First-principles data

crystal	space group	functional	volume per atom [Å³ per atom]
IrB2	Pmmn, no. 59	PET-OMAD-S (machine-learned potential)	9.3